First-principles data

Calculations on the oxidative addition reaction RuCl2(CO)2 + H2O → RuH(OH)Cl2(CO)2 in the gas phase with ωB97X-D3(BJ) yield a Hirshfeld partial charge on the Ru atom of the first reactant of 0.47 e, a reacting O-H bond distance in reactant 2 of 0.96 angstrom, a Mayer bond index for the O-H bond that reacts in the second reactant of 1.00 and a net atomic charge of O in the second reactant from Hirshfeld analysis of -0.33 e.
With ωB97X-D3(BJ), we obtain for the gas-phase oxidative addition Ru(Me-amd)2(CO) + SiH2Cl2 → Ru(Me-amd)2(SiH2Cl)Cl(CO) (Me-amd: N,N'-dimethylacetamidinate) a Hirshfeld partial charge on the Ru atom of the first reactant of 0.47 e, a reacting Si-Cl bond distance in reactant 2 of 2.04 angstrom, a Mayer bond index for the Si-Cl bond that reacts in the second reactant of 1.18 and a net atomic charge of Si in the second reactant from Hirshfeld analysis of 0.35 e.